RhAl (rhodium aluminide) in Pm-3m, isolated 1.47 nm thick (110) slab, d = 7 ML, current parallel to [001], T = 300 K by RPBE on rescaled r2SCAN geometries (remark: not checked against measurements) → ballistic-limit G/W (chemical potential shift Δμ = -0.2 eV) 10.1 G₀/nm, ballistic-limit G/W (chemical potential shift Δμ = -0.1 eV) 10.9 G₀/nm, ballistic-limit G/W (chemical potential shift Δμ = +0.1 eV) 11.0 G₀/nm, ballistic-limit G/W (chemical potential shift Δμ = +0.2 eV) 10.9 G₀/nm
Rh in Fm-3m, free-standing 1.14 nm thick (100) film, 6 atomic layers, with 6.9 N atoms/nm² adsorbed in an ordered layer on the top face, 300 K, current along [011] by r2SCAN (remark: not checked against measurements) → ballistic-limit G/W (chemical potential shift Δμ = -0.2 eV) 18.8 G₀/nm, ballistic-limit G/W (chemical potential shift Δμ = -0.1 eV) 19.3 G₀/nm, ballistic-limit G/W (chemical potential shift Δμ = +0.1 eV) 19.8 G₀/nm, ballistic-limit G/W (chemical potential shift Δμ = +0.2 eV) 19.4 G₀/nm
Ru (ruthenium metal) in P63/mmc, isolated 0.64 nm thick (0001) slab, thickness: 3 atomic layers, top-side adsorbate: ordered Cl at 7.9 atoms/nm², temperature: 300 K, transport direction: [1-100] by r2SCAN (remark: not checked against measurements; the adsorbed atoms are so close that they probably repel and overlap) → ballistic Landauer conductance per width 11.9 G₀/nm, area-normalized ballistic conductance 1.44 ×10¹⁵ S/m², specific ballistic conductance (G/A) divided by its bulk value 1.02, ratio of electrical conductivity to that of the bulk for a common constant relaxation time 0.879, G_bal/G_bal,clean along the same crystal direction 0.903
Cu (copper) in Fm-3m, isolated 2.27 nm thick (111) slab, d = 11 ML, current parallel to [10-1], T = 300 K by RPBE on rescaled r2SCAN geometries (remark: not checked against measurements) → ballistic Landauer conductance per width 33.7 G₀/nm, area-normalized ballistic conductance 1.12 ×10¹⁵ S/m², specific ballistic conductance (G/A) divided by its bulk value 1.00, ratio of electrical conductivity to that of the bulk for a common constant relaxation time 0.947
Ag (elemental silver) in Fm-3m, isolated 0.47 nm thick (111) slab, d = 2 ML, current parallel to [10-1], T = 300 K by PBEsol on rescaled r2SCAN geometries (remark: not checked against measurements) → ballistic Landauer conductance per width 6.05 G₀/nm, area-normalized ballistic conductance 1.00 ×10¹⁵ S/m², specific ballistic conductance (G/A) divided by its bulk value 1.08, ratio of electrical conductivity to that of the bulk for a common constant relaxation time 1.05
Ir (iridium) in Fm-3m, isolated 0.68 nm thick (110) slab, thickness: 5 atomic layers, top-side adsorbate: ordered O at 9.5 atoms/nm², temperature: 300 K, transport direction: [1-10] by RPBE on rescaled r2SCAN geometries (remark: not checked against measurements) → ballistic-limit G/W (chemical potential shift Δμ = -0.2 eV) 10.3 G₀/nm, ballistic-limit G/W (chemical potential shift Δμ = -0.1 eV) 9.97 G₀/nm, ballistic-limit G/W (chemical potential shift Δμ = +0.1 eV) 11.9 G₀/nm, ballistic-limit G/W (chemical potential shift Δμ = +0.2 eV) 14.5 G₀/nm
CoSi2 (cobalt disilicide) in Fm-3m, isolated 1.24 nm thick (100) slab, 9 atomic layers thick, Si-terminated top and bottom, top side covered with 7.1 ordered N adatoms per nm², current in the [011] direction at 300 K by PBEsol on rescaled r2SCAN geometries (remark: not checked against measurements) → ballistic-limit G/W (chemical potential shift Δμ = -0.2 eV) 10.0 G₀/nm, ballistic-limit G/W (chemical potential shift Δμ = -0.1 eV) 9.47 G₀/nm, ballistic-limit G/W (chemical potential shift Δμ = +0.1 eV) 8.85 G₀/nm, ballistic-limit G/W (chemical potential shift Δμ = +0.2 eV) 8.79 G₀/nm
MoP in P-6m2, free-standing 1.12 nm thick (10-10) film, 8 atomic layers, unlike faces with the top one P-terminated, with 9.7 H atoms/nm² adsorbed in an ordered layer on the top face, 300 K, current along [0001] by RPBE on rescaled r2SCAN geometries (remark: not checked against measurements) → ballistic Landauer conductance per width 7.10 G₀/nm, area-normalized ballistic conductance 0.488 ×10¹⁵ S/m², specific ballistic conductance (G/A) divided by its bulk value 0.663, ratio of electrical conductivity to that of the bulk for a common constant relaxation time 0.379, G_bal/G_bal,clean along the same crystal direction 0.842
MoSi2 (moly disilicide) in I4/mmm, isolated 0.78 nm thick (001) slab, 6 atomic layers thick, terminated on each side by Si 1.29 Å above the next Mo plane before relaxation, ordered top-side H adsorption at 9.7×10¹⁴ atoms/cm², [110] transport at 300 K by r2SCAN (remark: not checked against measurements) → ballistic Landauer conductance per width 5.77 G₀/nm, area-normalized ballistic conductance 0.572 ×10¹⁵ S/m², specific ballistic conductance (G/A) divided by its bulk value 5.08, ratio of electrical conductivity to that of the bulk for a common constant relaxation time 3.29
NiSi2 (nickel disilicide) in Fm-3m, isolated 1.24 nm thick (111) slab, 12-atomic-layer slab, both surfaces Si-terminated, unrelaxed spacing of 0.78 Å to the subsurface Ni layer, T = 300 K, transport along [1-21] by PBEsol on rescaled r2SCAN geometries (remark: not checked against measurements) → ballistic Landauer conductance per width 8.57 G₀/nm, area-normalized ballistic conductance 0.533 ×10¹⁵ S/m², specific ballistic conductance (G/A) divided by its bulk value 0.877, ratio of electrical conductivity to that of the bulk for a common constant relaxation time 0.818
Al3Sc (scandium trialuminide) in Pm-3m, isolated 0.72 nm thick (110) slab, 5 atomic layers thick, Al-terminated top and bottom, top side covered with 4.2 ordered Cl adatoms per nm², current in the [1-10] direction at 300 K by r2SCAN (remark: not checked against measurements) → ballistic-limit G/W (chemical potential shift Δμ = -0.2 eV) 5.58 G₀/nm, ballistic-limit G/W (chemical potential shift Δμ = -0.1 eV) 5.35 G₀/nm, ballistic-limit G/W (chemical potential shift Δμ = +0.1 eV) 4.30 G₀/nm, ballistic-limit G/W (chemical potential shift Δμ = +0.2 eV) 4.15 G₀/nm
RuAl in Pm-3m, free-standing 1.48 nm thick (110) film, 7 atomic layers, 300 K, current along [001] by PBEsol + non-self-consistent spin-orbit coupling on rescaled r2SCAN geometries (remark: not checked against measurements; functionals differ widely on its moments) → ballistic Landauer conductance per width 20.9 G₀/nm, area-normalized ballistic conductance 1.10 ×10¹⁵ S/m², specific ballistic conductance (G/A) divided by its bulk value 0.871, ratio of electrical conductivity to that of the bulk for a common constant relaxation time 0.705
Mo in Im-3m, free-standing 1.1 nm thick (100) film, 7 atomic layers, with 10.1 H atoms/nm² adsorbed in an ordered layer on the top face, 300 K, current along [001] by PBEsol on rescaled r2SCAN geometries (remark: not checked against measurements) → ballistic-limit G/W (chemical potential shift Δμ = -0.2 eV) 11.6 G₀/nm, ballistic-limit G/W (chemical potential shift Δμ = -0.1 eV) 12.5 G₀/nm, ballistic-limit G/W (chemical potential shift Δμ = +0.1 eV) 13.1 G₀/nm, ballistic-limit G/W (chemical potential shift Δμ = +0.2 eV) 12.4 G₀/nm
Al (aluminium) in Fm-3m, isolated 0.69 nm thick (111) slab, d = 3 ML, current parallel to [1-21], T = 300 K by r2SCAN (remark: not checked against measurements) → ballistic Landauer conductance per width 10.9 G₀/nm, area-normalized ballistic conductance 1.23 ×10¹⁵ S/m², specific ballistic conductance (G/A) divided by its bulk value 0.862, ratio of electrical conductivity to that of the bulk for a common constant relaxation time 0.721
W in Im-3m, free-standing 0.67 nm thick (110) film, 3 atomic layers, with 7 Cl atoms/nm² adsorbed in an ordered layer on the top face, 300 K, current along [001] by RPBE on rescaled r2SCAN geometries (remark: not checked against measurements; the adsorbed atoms are so close that they probably repel and overlap) → ballistic Landauer conductance per width 8.29 G₀/nm, area-normalized ballistic conductance 0.947 ×10¹⁵ S/m², specific ballistic conductance (G/A) divided by its bulk value 1.05, ratio of electrical conductivity to that of the bulk for a common constant relaxation time 0.620, G_bal/G_bal,clean along the same crystal direction 0.724
TaN (tantalum mononitride) in P-6m2, isolated 0.72 nm thick (0001) slab, 5 atomic layers thick, Ta-terminated top and bottom, top side covered with 6.7 ordered Cl adatoms per nm², current in the [1-100] direction at 300 K by RPBE on rescaled r2SCAN geometries (remark: not checked against measurements; a slightly lower magnetic state may exist; the adsorbed atoms are so close that they probably repel and overlap) → ballistic-limit G/W (chemical potential shift Δμ = -0.2 eV) 6.62 G₀/nm, ballistic-limit G/W (chemical potential shift Δμ = -0.1 eV) 5.72 G₀/nm, ballistic-limit G/W (chemical potential shift Δμ = +0.1 eV) 3.46 G₀/nm, ballistic-limit G/W (chemical potential shift Δμ = +0.2 eV) 2.62 G₀/nm